Compound & Symmetry & Case & Method & Remark & Result \\
\hline
bare germanium (001) surface with a 2×1 reconstruction & - & band of the Ge-H stretch of GeH bonded to three Ge (one mode per cell) at the reacting site after the step PH3(g) → PH2* + H* (at the two atoms of one dimer (bare Ge and bare Ge)), 2.6 nm² cell & DFT (PBEsol) & the product may have lower forms & mean bond length ⟨r⟩ of the stretching bonds 1.551 Å \\
an O vacancy with added S near the interface of amorphous Al2O3 on amorphous InGa3Zn2O8 & - & 0.3 Å into the amorphous InGa3Zn2O8 from interface 1 & HISS & one site in one model; a metastable level in HSE06; the glass itself may hold the carrier; the passivant doesn't stay bonded at the defect; includes a wider rearrangement of the stack; an unsure charge correction; its depth differs with its charge; the same calculation in HSE06 missed its lab check & (+6/+5) charge transition level above the VBM of amorphous InGa$_{3}$Zn$_{2}$O$_{8}$ 3.68 eV \\
OH-terminated anatase TiO$_{2}$(001) (4.7 terminal OH nm⁻²) & - & surface O atom (bonded to Ti; accepting 2 H bonds from O; 0.2 Å below the adsorbate-free surface's top heavy atom) beside reacted 1,3-dimethylimidazol-2-ylidene (turned into C5H9N2 (with H from the slab, with no bond to the surface)), coverage 0.78 per nm² & PBEsol ΔSCF on r2SCAN+rVV10 geometries & the real surface's full reconstruction is left out; other products may be lower & O 1s core ionization energy (relative to the vacuum level of the surface with no adsorbate, calibrated using one experimental peak) 535.21 eV; ΔBE(O 1s) vs. the substrate peak -0.48 eV \\
the reaction ZrI4* + AlI2* → AlI3* + ZrI3* on Al-terminated D023-ZrAl3(110) & - & - & harmonic transition-state theory on RPBE//rev-vdW-DF2 & only an estimate, as no saddle converged; further bonds break past the saddle & log10 of the forward rate constant in s⁻¹ at 200 °C, per site at unit coverages 5.9; log10 of the forward rate constant in s⁻¹ at 300 °C, per site at unit coverages 7.1; log10 of the forward rate constant in s⁻¹ at 400 °C, per site at unit coverages 7.9; log10 of the reverse rate constant in s⁻¹ at 300 °C, per site at unit coverages 8.7 \\
elemental silicon & - & Bi–Bi defect pair (Bi$_{\mathrm{Si}}$–Bi$_{\mathrm{Si}}$), net spin 0 μB at charge +2 and 1 μB at charge +1 & DFT (r2SCAN) & one charge is never the lowest (negative U); the pair isn't bound at some charges; depends on the cell's size; this method missed its lab check & transition level ε(2+/+) measured from the VBM 0.47 eV; transition level ε(2+/+) measured down from the CBM 0.30 eV \\
N migration at Mo(110) (toward the bulk) & - & the most weakly bound atom of an adsorbed layer of 10.7 N atoms/nm² (6 per cell), with the others left on the surface, from its most stable site on the surface to that up to 2.15 Å deep & RPBE on rescaled rev-vdW-DF2 geometries & not checked against measurements; the saddle leads to a state with another adatom moved; not the effective barrier, as the route passes a lower minimum that would trap the atom & saddle-point energy relative to the initial site, ZPE not included 1.54 eV \\
low-cristobalite SiO$_{2}$(101) (single-silanol coverage: 4.9 nm⁻²) & - & band of the O-H stretch of weakly hydrogen-bonded OH bonded to Si (the lower in wavenumber of 2 such; one mode per cell) at the reacting site before the step O-HfI3* + H2O → O-HfI2(OH)* + HI (earlier: HfI4 binds at O-H and loses I as HI), 1.6 nm² cell & rev-vdW-DF2 & such values missed their lab check in r2SCAN+rVV10 & ω$_{harm}$ 3568 cm-1 \\
Ta2N & P-31m & Ir on N's site, the lowest of the inequivalent sites, rich limits set by the pure elements or spontaneous vacancies, ignoring other compounds & PBEsol on r2SCAN geometries & not checked against measurements & dissolution energy of Ir from bulk Ir (Ta-rich) 4.33 eV; dissolution energy of Ir from bulk Ir (N-rich) 7.50 eV \\
gas-phase abstraction reaction (EtCp)Rh(CO)2 + NH$_{2}$ → Rh(cyclo[C(CH$_{2}$CH$_{2}$)CHCHCHCH])(CO)$_{2}$ + NH$_{3}$ & - & - & transition-state theory with Eckart tunneling on r2SCAN-D4//ωB97X-D3(BJ) & not checked against measurements & log₁₀ of the second-order rate constant (cm³ molecule⁻¹ s⁻¹) in the infinite-pressure limit at 100 °C -14.9; log₁₀ of the second-order rate constant (cm³ molecule⁻¹ s⁻¹) in the infinite-pressure limit at 200 °C -14.7; log₁₀ of the second-order rate constant (cm³ molecule⁻¹ s⁻¹) in the infinite-pressure limit at 300 °C -14.5; log₁₀ of the second-order rate constant (cm³ molecule⁻¹ s⁻¹) in the infinite-pressure limit at 400 °C -14.3 \\
a 6-atom W cluster on bare α-MoO3(010) & - & lowest form found, unreacted with the surface & DFT (PBEsol) & the same calculation in r2SCAN+rVV10 missed its lab check; may include a change of the surface itself; an atom lies within the surface; rests on an intact structure that is metastable against reacting with the surface & binding energy relative to separate adsorbed clusters of 3 and 3 atoms (positive if bound) -1.67 eV \\
complexation reaction [Pb(H$_{2}$O)$_{6}$]²⁺ + Br⁻ → [PbBr(H$_{2}$O)$_{4}$]⁺ + 2 H$_{2}$O in water & - & - & LC-ωPBE-D3(BJ)/SMD//B3LYP-D4 with no outer waters & the same calculation in ωB97M-V/SMD missed its lab check; the method's mean absolute error on like measurements is 10.4 log units & log₁₀ K$_{bind}$ (25 °C) 8.5 \\
orthorhombic tritantalum pentanitride & - & Se incorporated on the N sublattice, on the 8f site with 3 Ta neighbours at a mean 2.01 Å & HSE06 + a hydrogenic model with r2SCAN's band mass & this method missed its lab check & transition level ε(+/0) measured from the VBM 2.27 eV; transition level ε(+/0) measured down from the CBM 0.00 eV \\